Calculated properties

An O atom (bonded to 2 In and 1 Zn; 3.94 Å from the defect) at an O vacancy holding one H (charge -1; as H on metal; the missing O was bonded to 2 In, 1 Ga and 1 Zn; nearest metals Zn at 2.1 Å, Ga at 2.2 Å, In at 2.6 Å, Ga at 3.2 Å and In at 3.2 Å) in low-density a-InGaZnO4 (ρ = 4.75 g/cm³) was studied in LAK on r2SCAN geometries (remark: such values missed their lab check; a learned potential made the glass; it may ionize in a larger cell; metals trap two of the electrons, and in HSE06 such forms are almost never as stable as charge +1; includes a lasting rearrangement of the glass), where its NQCC C_Q for ¹⁷O equals 4.44 MHz.

Within LAK on r2SCAN geometries, an O atom (bonded to 1 In, 1 Ga and 2 Zn at 1.85 to 2.19 Å) in amorphous InGaZnO_x (In/Ga/Zn molar ratio 2/2/1) (sample 8, generated by quenching, no defect introduced) (remark: such values missed their lab check; a learned potential made the glass) is found to have a NQCC C_Q for ¹⁷O of 2.85 MHz.

Within r²SCAN, an O atom (neighbours Ga at 1.83 Å (which has 4 O), In at 2.14 Å (4 O), In at 2.17 Å (6 O); 2.18 Å from the defect) at an O vacancy (charge +2; the missing O was bonded to 1 In and 2 Ga; nearest metals Ga at 2.3 Å, Ga at 2.3 Å, Ga at 2.6 Å, Ga at 2.8 Å and In at 3.1 Å) in amorphous oxide of In and Ga in the atomic ratio 1:1 (remark: such values missed their lab check; a learned potential made the glass) is found to have a NQCC C_Q for ¹⁷O of 4.11 MHz and a quadrupolar asymmetry parameter ηQ of 0.51.

An O atom (bonded to 1 In and 2 Ga at 1.86 to 2.06 Å) in amorphous InGaZnO_x (In/Ga/Zn molar ratio 1/2/1) (sample 3, generated by quenching, no defect introduced) was studied in r²SCAN (remark: such values missed their lab check; a learned potential made the glass), where its NQCC C_Q for ¹⁷O equals 5.48 MHz and its quadrupolar asymmetry parameter ηQ equals 0.69.

Within HSE06 on r2SCAN geometries, an O atom (bonded to 1 In and 2 Ga; 3.89 Å from the defect) at an O vacancy holding one H (charge -1; as H on metal; the missing O was bonded to 2 In and 1 Ga; nearest metals In at 2.0 Å, In at 2.0 Å, In at 3.4 Å, In at 3.4 Å and In at 3.5 Å) in amorphous In-Ga oxide (In:Ga = 3:1) (remark: such values missed their lab check; a learned potential made the glass; metals trap two of the electrons, and in HSE06 such forms are almost never as stable as charge +1) is found to have a NQCC C_Q for ¹⁷O of 5.20 MHz.

Within HSE06 on r2SCAN geometries, an O atom (bonded to 1 In and 3 Zn at 1.94 to 2.08 Å) in amorphous InGaZnO_x (In/Ga/Zn molar ratio 1/1/2) (sample 4, generated by quenching, no defect introduced) (remark: such values missed their lab check; a learned potential made the glass) is found to have a NQCC C_Q for ¹⁷O of -2.41 MHz.

Within LAK on r2SCAN geometries, an O atom (bonded to 1 In, 1 Ga and 2 Zn; 3.23 Å from the defect) at an O vacancy (charge +2; the missing O was bonded to 4 Zn; nearest metals Zn at 2.0 Å, Zn at 2.1 Å, Zn at 2.2 Å, Zn at 2.8 Å and Zn at 3.3 Å) in amorphous InGaZnO_x (In/Ga/Zn molar ratio 1/1/4) (remark: such values missed their lab check; a learned potential made the glass; the sign means little, as η is near 1) is found to have a NQCC C_Q for ¹⁷O of 2.10 MHz.

Within HSE06 on r2SCAN geometries, an O atom (bonded to 1 In and 3 Zn; 3.44 Å from the defect) at interstitial H (charge -1; as H on metal; nearest metals Ga at 1.6 Å, Zn at 2.0 Å, Ga at 2.6 Å, Ga at 2.9 Å and Ga at 3.0 Å) in amorphous InGaZnO_x (In/Ga/Zn molar ratio 1/3/2) (remark: such values missed their lab check; a learned potential made the glass; usually not the lowest form at this charge) is found to have a NQCC C_Q for ¹⁷O of -3.25 MHz.

An O atom (bonded to 3 In at 2.04 to 2.15 Å) in amorphous InGaZnO_x (In/Ga/Zn molar ratio 10/1/1) (sample 2, generated by quenching, no defect introduced) was studied in r²SCAN (remark: such values missed their lab check; a learned potential made the glass), where its NQCC C_Q for ¹⁷O equals 3.71 MHz and its quadrupolar asymmetry parameter ηQ equals 0.75.

An O atom (bonded to 2 In, 1 Ga and 1 Zn; 3.12 Å from the defect) at an O vacancy holding two H (charge 0; as two H on metals; the missing O was bonded to 3 In and 1 Zn; nearest metals In at 1.9 Å, In at 2.5 Å, In at 2.5 Å, Zn at 2.6 Å and In at 3.6 Å) in amorphous InGaZnO_x (In/Ga/Zn molar ratio 5/1/3) was studied in LAK on r2SCAN geometries (remark: such values missed their lab check; a learned potential made the glass; the sign means little, as η is near 1), where its NQCC C_Q for ¹⁷O equals -1.28 MHz.

Within r²SCAN, an O atom (bonded to 1 In and 3 Zn at 1.96 to 2.12 Å) in amorphous oxide of In and Zn in the atomic ratio 1:3 (sample 2, generated by quenching, no defect introduced) (remark: such values missed their lab check; a learned potential made the glass) is found to have a NQCC C_Q for ¹⁷O of 3.06 MHz and a quadrupolar asymmetry parameter ηQ of 0.35.

An O atom (bonded to 2 Ga and 1 Zn at 1.81 to 1.99 Å) in amorphous InGaZnO_x (In/Ga/Zn molar ratio 1/3/6) (sample 4, generated by quenching, no defect introduced) was studied in LAK on r2SCAN geometries (remark: such values missed their lab check; a learned potential made the glass), where its NQCC C_Q for ¹⁷O equals 4.82 MHz.